compound  space group  case  functional  remark  result
reaction of H3O⁺(aq) with the SiO2 model cluster Si(OSiH3)F2-OSiH3 that hydrolyzes the Si–O bond  -  2 additional explicit water molecules, 1 M etchant, associative mechanism  DLPNO-CCSD(T)/CBS//B3LYP-D4 plus ωB97M-V/SMD solvation  this method missed its lab check; probably too high, as the hydronium must stay beside the bond  Gibbs energy of the third transition state relative to the separated reactants (Si-O breaks and H transfer, 25 °C) 91.8 kJ/mol; Gibbs energy of the product complex relative to the separated reactants (25 °C) 53.9 kJ/mol
5-atom rhenium cluster on the (111) surface of iridium  -  minimum-energy surface-parallel geometry  r²SCAN+rVV10  -  shortest Re-Re distance within the cluster 2.47 Å; shortest distance to a surface Ir atom 2.49 Å; net Bader charge on the cluster 1.49 e; net Hirshfeld spin moment on the cluster 1.7 μB; adhesion energy against the free cluster frozen in this shape (positive if bound) 19.07 eV
rutile TiO2/GeO2 (101) superlattice  -  1 then 3 cation planes per repeat, cell relaxed to zero stress and then held fixed, P21/c symmetry, axes referred to ideal rutile, one domain, 0 K  LDA  the same calculation in r2SCAN+rVV10 missed its lab check; undoped rutile TiO2 comes out much too soft  mean static permittivity 77.7; static permittivity normal to the layers 18.8; static permittivity along a 92.4; static permittivity along b 108; static permittivity along c 33.0
amorphous Ga-Zn oxide (Ga:Zn = 1:1)  -  Ga atom (bonded to 4 O; 3.89 Å from the defect) at an O vacancy (charge 0; the missing O was bonded to 1 Ga and 3 Zn; nearest metals Zn at 1.6 Å, Zn at 1.6 Å, Zn at 1.9 Å, Ga at 2.2 Å and Ga at 3.2 Å)  r2SCAN  not checked against measurements; a learned potential made the glass; with the core hole its sign may differ  initial-state Ga 1s binding-energy shift (relative to its element's mean in the defect-free film) 0.23 eV; initial-state Ga 1s binding-energy shift (relative to the same atom without the defect) -0.06 eV
pristine Ru(0001)  -  band of the C-C stretch of CH3 bonded to C (the 2nd highest in wavenumber of 3 such; 2 modes per cell) at the reacting site after the step Cu(acac)2 → Cu(acac)* + acac*, cell area 1.0 nm²  r²SCAN+rVV10  such values missed their lab check in r2SCAN+rVV10; the product may have lower forms  harmonic wavenumber of the band's lowest mode 891 cm-1; harmonic wavenumber of the band's highest mode 911 cm-1
LaF3(0001) surface  -  ligand transfer F* + AlCl(CH3)2 → Cl* + AlF(CH3)2, which hands Cl to a top La atom (originally bonded to 9 F; already with 2 Cl in place of as many F), 1.33 nm² surface cell  r²SCAN+rVV10  not checked against measurements  adsorption energy before reaction (negative if bound) -1.89 eV; reaction energy (from the separated reactants to the separated products) -0.33 eV; reaction energy (from the separated reactants to the adsorbed products, before desorption) -2.34 eV; desorption energy of the gaseous product 2.00 eV
the gas-phase abstraction Mo((CH3)3CN)2(N(CH3)2)2 + CH3 → Mo((CH3)3CN)2(CH3NCH2)(N(CH3)2) + CH4  -  -  PBE0-D3(BJ)//ωB97X-D3(BJ)  the same calculation in ωB97M-V missed its lab check on activation energies  activation enthalpy at 298 K (from separated reactants, doublet path) 13.8 kJ/mol
bare WC(0001), ending in W  -  ordered monolayer of the amine C8H19N (R-NH2 → RNH2*, R = octyl), 3.9 molecules/nm², 2 per cell  BEEF-vdW on rev-vdW-DF2 geometries  not checked against measurements  reaction energy per molecule (from the uncoated surface and the gas, negative if favourable) -1.23 eV; work function of the uncoated surface 5.11 eV
a-In–Ga–Zn–O with cation ratio In:Ga:Zn = 2:1:2  -  O atom (bonded to 1 In, 2 Ga and 1 Zn at 1.88 to 2.29 Å), defect-free, melt-quenched sample 5  LAK on r²SCAN geometries  such values missed their lab check; a learned potential made the glass  quadrupole coupling C_Q of ¹⁷O 1.11 MHz
an extra F atom in amorphous Ir45Ta55  -  in one cell, at the highest saddle of the easiest endless path, with nearby atoms Ta 2.03, Ta 2.12, Ta 2.15, Ta 2.40 Å away, without zero-point energy  r2SCAN  not checked against measurements; a site's energy may be too low, if the glass itself settled; a most stable site has a host atom moved to another place, and a lower one may have been missed; for H in metallic glasses such barriers are mostly above the measured ones; a learned potential made the glass  activation energy of diffusion 2.27 eV
a-In–Ga–Zn–O with cation ratio In:Ga:Zn = 1:2:1  -  O atom (bonded to 1 In, 1 Ga and 3 Zn; 3.64 Å from the defect) at interstitial H (charge -1; as a hydroxyl; nearest metals Zn at 2.3 Å, Zn at 2.4 Å, Zn at 2.6 Å, Ga at 2.8 Å and Ga at 3.5 Å)  r2SCAN  such values missed their lab check; a learned potential made the glass; metals trap two of the electrons, and in HSE06 such forms are almost never as stable as charge +1; includes a lasting rearrangement of the glass  quadrupole coupling C_Q of ¹⁷O -1.38 MHz; field-gradient asymmetry η 0.28
PbZrO3  Pbam  interstitial Li, with the pure elements as reservoirs  rev-vdW-DF2 with HSE06 band edges  a lower state may be missing; not checked against measurements  formation energy with Fermi level in mid gap -1.26 eV; most stable charge with Fermi level in mid gap 1 e